MeOH adsorbed on Ir(111), with a quarter layer of O in fcc hollows (2×2), molecular adsorbate, areal density 0.98 nm⁻²; rev-vdW-DF2; shortest bond from adsorbate O to surface Ir: 2.23 Å